When the reaction GaCH3(g) + H* → GaH(CH3)* (insertion in a surface bond) at a surface N atom on H-covered AlN(000-1) (H on three top atoms in four, 1.00 nm² cell) is calculated with transition-state theory on HSE06-D3(BJ)//r2SCAN+rVV10 (remark: not checked against measurements), the log10 of the gas-surface reaction rate in s⁻¹ per free site at a reactant gas pressure of 1 Torr and 1100 °C is 3.2, the log10 of the gas-surface reaction rate in s⁻¹ per free site at a reactant gas pressure of 1 Torr and 1350 °C is 3.2, the log10 of the gas-surface reaction rate in s⁻¹ per free site at a reactant gas pressure of 1 Torr and 1600 °C is 3.2, the base-10 logarithm of the rate constant (s⁻¹) at 1100 °C, with the adsorbed state as the initial state is 9.2, the base-10 logarithm of the rate constant (s⁻¹) at 1350 °C, with the adsorbed state as the initial state is 9.8 and the base-10 logarithm of the rate constant (s⁻¹) at 1600 °C, with the adsorbed state as the initial state is 10.3.

When the Mg–P complex (Mg_In–P_In) in zinc-blende indium(III) phosphide (charge 0, C1 symmetry, local vibrational mode: the 11th highest of 12 found about its light atoms, in a phonon gap) is calculated with r2SCAN (remark: its lab check passed, but had no case like this; further local modes may be missing), the wave number within the harmonic approximation is 198 cm^-1 and the harmonic mode frequency ω (defect Mg as ²⁶Mg instead of ²⁴Mg) is 197 cm^-1.

When the reaction of Si(OH)3(OIn(OH)2(H2O)) with HCl in water to yield Si(OH)4 and InCl(OH)2(H2O) (non-ionized species at 1 mol·L⁻¹ in pure water, solvent not modeled explicitly) is calculated with ωB97M-V/C-PCM//B3LYP-D4 (remark: checked against only a few measurements), the ΔG of reaction (25 °C) is -71.3 kJ/mol.

When the bimolecular gas-phase abstraction step GeH3 + Ta(CH3)3Cl2 → GeH3Cl + Ta(CH3)3Cl is calculated with PBE0-D3(BJ)//ωB97X-D3(BJ) (remark: the same calculation in ωB97M-V missed its lab check on activation energies; a structure keeps a stray imaginary mode; strong spin-orbit coupling is left out), the enthalpic barrier at 298 K from infinitely separated reactants along the doublet reaction path is 19.9 kJ/mol.